First-principles data

Q: What does r²SCAN give for HfSn2 (P6422)?
A: The formation energy is -0.26 eV/atom.

Q: What does PBEsol give for Hf10Al6N (P-31m)?
A: The formation energy is -0.53 eV/atom.